Crystal & Symmetry & System & Functional & Specific surface energy [J m⁻²] \\
\hline
Sr$_2$Au$_3$Bi & Pmmn & (011) facet & r²SCAN & 0.5 \\